Simulation summary

When TaMo2Cr (space group F-43m) is calculated with r²SCAN, the CIELAB lightness L* is 81, the CIE a* is 0.00, the b* (CIELAB color) is -1 and the chroma (C*ab) is 1.

When tetragonal ZrNi6Sn (space group P4/mmm) is calculated with r²SCAN, the interband ε2 at 0.5 eV is 12, the interband ε2 at 0.75 eV is 45, the interband ε2 at 1 eV is 73, the interband ε2 at 1.25 eV is 50, the interband ε2 at 1.5 eV is 45 and the interband ε2 at 2 eV is 22.

When triclinic CePuVN4 (space group P-1) is calculated with r²SCAN, the nearest-neighbour V–N distance is 1.76 Å, the nearest-neighbour Pu–N distance is 2.17 Å and the nearest-neighbour Ce–N distance is 2.21 Å.

We ran r²SCAN+U on triclinic MnAsO2 (space group P-1) and found that its net spin moment is 0.00 Bohr magnetons per atom.